InGaNAs (space group P3m1)
functional: MACE-MPA-0 (machine-learned potential)
lowest optical phonon frequency at Γ (imaginary shown as negative): 44.98 cm-1

MgCd2O3 (space group P-3m1), +2% (0001) biaxial strain
functional: MACE-MPA-0 (machine-learned potential)
lowest optical phonon frequency at Γ (imaginary shown as negative): 86.49 cm-1